* bare Pt(111), surface Pt atom (bonded to H and 9 Pt; level with the adsorbate-free surface's top heavy atom; one of 5 alike) beside reacted SiH4 (split into SiH (on Pt) and 3 × H (on Pt)), coverage 0.94 per nm²: RPBE ΔSCF on r2SCAN+rVV10 geometries (remark: its lab check passed, but had no case like this; other products may be lower) EB(Pt 4f7/2) (EF = 0, calibrated to one experimental line) 70.90 eV, EB(Pt 4f7/2) − EB(substrate Pt 4f7/2) -0.16 eV